First-principles data

## trigonal MoSi5Ge6 (P3m1, no. 156)
HISS results
volume: 21.2 Å³/atom

## Cs2SrH4 (I4/mmm), on the lattice of Cs2CaH4
r2SCAN results
mean distance to the nearest neighbour: 2.538 Å
mean distance from the Sr site to its 6 nearest neighbours: 2.349 Å

## ThOsH6 (R-3m), at 6 GPa
r2SCAN results
remark: without LO-TO splitting
highest zone-center phonon: 2152 cm-1

## trigonal Cd3Hg3S4Se2 (P3m1, no. 156)
r2SCAN results
volume: 26.8 Å³/atom